Computed values

Within r2SCAN meta-GGA, orthorhombic Ni2InPb2Bi4 intermetallic in Pmn21 is found to have a crystallographic density D_x of 9.65 g/cm3, an energy of cohesion of 2.92 eV/atom and a total density of states (TDOS) at E_F of 0.52 per eV per atom.
The (111) surface plane of orthorhombic tungsten carbide (W2C) in Pnnm was studied in r2SCAN meta-GGA, where its surface energy per unit area equals 2.78 J m⁻².
the cubic GeTe (210) surface in P213 was studied in r2SCAN meta-GGA, where its surface energy per unit area equals 0.22 J m⁻².
Within r2SCAN meta-GGA, monoclinic cesium bromide (Cs18Br19) in P2/m is found to have a V/N of 43.5 Å3/atom.
triclinic tungsten technetium oxide (W2Tc2O13) in P-1 was studied in r2SCAN+rVV10, where its shear modulus equals 36 GPa and its elastic modulus (E) equals 84 GPa.
rhombohedral SrYSi2Te6 in R3 was studied in r2SCAN+rVV10, where its calculated band gap equals 0.00 eV.
orthorhombic CaSb2O4 in Pbcm was studied in r2SCAN meta-GGA, where its crystallographic density D_x equals 4.81 g/cm3 and its energy of cohesion equals 4.67 eV/atom.
Within r2SCAN+U, trigonal nickel molybdenum oxide (Ni2MoO6) in P-31m is found to have a surface V_O formation energy of 0.05 eV.
tetragonal MgPt4Sn intermetallic in I4/mmm was studied in DFT (PBEsol), where its ΔE_f equals -0.44 eV/atom.
Pb2AcIClF5 in C2 was studied in r2SCAN+rVV10, where its ΔE_f equals -2.94 eV/atom.
Measurements on CsAuI3 (I4/mmm) find a band gap of 1.31 eV. Within HSE06 hybrid DFT, tetragonal CsAuI3 perovskite in I4/mmm is found to have a calculated band gap of 0.77 eV.
Within r2SCAN meta-GGA, the orthorhombic Be9Zn3As4Te6 (061) surface in C222 is found to have a surface energy per unit area of 0.53 J m⁻².
the monoclinic P4O6 (110) surface in P21/m was studied in r2SCAN+rVV10, where its surface energy per unit area equals 0.07 J m⁻².
Within r2SCAN meta-GGA, orthorhombic thulium vanadium boride (TmV17B36) in Cmmm (remark: 4f moments left out) is found to have a net spin moment of 0.00 μ_B/atom.
Within r2SCAN meta-GGA, monoclinic hafnium niobium oxide (HfNbO4) in P21/c is found to have a crystallographic density D_x of 8.24 g/cm3, an E_hull (compound itself excluded from the hull) of 39 meV atom⁻¹, an energy of cohesion of 7.29 eV/atom and a total density of states (TDOS) at E_F of 0.07 per eV per atom.
triclinic SbB3S6 in P-1 (gap: HSE06, wavelength: 589, thickness: 500) was studied in HSE06 (with r2SCAN's spin-orbit coupling added), where its bandgap calculated with spin–orbit coupling (SOC) equals 3.19 eV and its calculated direct–fundamental bandgap difference ΔE_g with spin-orbit coupling (SOC) equals 0.05 eV.
monoclinic Ac6Sb5F3 in P2/c was studied in r2SCAN+rVV10, where its net spin moment equals 0.00 μ_B/atom.
The (001) surface of CdZn7P16 in C2 was studied in band alignment in G0W0 (on r2SCAN's bands), where its ionization energy (G0W0) equals 5.25 eV and its depth of the G0W0 conduction band minimum below the vacuum level at the most stable surface equals 3.10 eV.
Sc3RhS6 in F222 was studied in r2SCAN+rVV10, where its crystallographic density D_x equals 3.56 g/cm3, its E_hull (compound itself excluded from the hull) equals 64 meV atom⁻¹ and its energy of cohesion equals 5.45 eV/atom.
The (107) surface plane of tetragonal Ta2NbW2Re4 intermetallic in I4/mmm was studied in r2SCAN meta-GGA, where its surface energy per unit area equals 3.36 J m⁻².
Within BEEF-vdW, on RPBE's structures, the (001) surface plane of tetragonal cobalt nickel silicide (CoNiSi4) in P4/mmm (slab: large) is found to have a BEEF-vdW nitrogen adsorption energy E_ads of -0.31 eV.
Within r2SCAN+rVV10, trigonal aluminum chromium telluride (Al7Cr3Te14) in P-3 (remark: the magnetic order is undecided) is found to have a net spin moment of 0.42 μ_B/atom.
Experiment gives NaTaO3 (orthorhombic, Pnma) a band gap of 4.1 eV (direct). cubic perovskite NaTaO3 was studied in HSE06 hybrid DFT, where its calculated min. direct gap equals 4.55 eV.
Within r2SCAN meta-GGA, the (001) surface plane of tetragonal yttrium tungsten nitride (Y4WN4) in P4/nmm is found to have a WF of 2.44 eV.